Simulation summary

tetragonal TaCuAg2Te4 (P-42m, No. 111); HSE06; calculated band gap 1.89 eV
trigonal LiRbSiF6 (P312, No. 149), neutral F_i, 27-atom supercell, referenced to the pure elements; r2SCAN; defect formation energy 0.64 eV
Pt3Ag3Te8 (R-3m), I substituting for Te (next to 1 Ag and 3 Pt), 1 in 16; r²SCAN-L; density of states within about 0.4 eV of the Fermi level 0.571 states/eV per atom
tetragonal BaGeP2(1 1 0) surface (I-42d, No. 122), 10.2 Å thick film; HISS (remark: doubtful: it includes the strain energy of another functional's geometry); surface energy 0.49 J/m²
orthorhombic LiB6C (Amm2, No. 38), Mg_Li, 1 of 8 replaced; HSE06; calculated widest gap near the Fermi level 1.706 eV; calculated gap between filled and empty levels 0.000 eV
rhombohedral Mg4SeTe3(11-20) surface (R3m, No. 160), 6.7 Å thick film; HSE06; electron affinity 3.04 eV
hexagonal Zn2RuSi(10-10) surface (P63/mmc, No. 194), 6.9 Å thick film; r²SCAN+SOC; work function 4.19 eV
monoclinic PbCs2Br4(1 0 0) surface (C2/m, No. 12), 6.2 Å thick film; HSE06; calculated smallest direct gap 4.171 eV